Formula; Space group; System; Functional; Mean nearest-neighbour (NN) spacing [Å]; Slab thickness between the outermost nuclei [Å]; Smallest interatomic separation [Å]
TaNO; C2/m; (001) surface, 19.2 Å film; r2SCAN; 1.939; 17.54; 1.871
Ti2NbHfO8; Cmmm; (100) face, 9.9 Å thin film; r2SCAN; 1.938; 9.108; 1.821